When a Zn atom (bonded to 3 O at 1.80 to 2.04 Å) in low-density a-InGaZnO$_{4}$ model with ρ = 5.24 g·cm⁻³ (undefected host, quenched structure no. 6) is calculated with r2SCAN with semicore states (remark: such values missed their lab check; a learned potential made the glass; the sign means little, as η is near 1), the ⁶⁷Zn quadrupolar coupling constant C_Q is -51.1 MHz.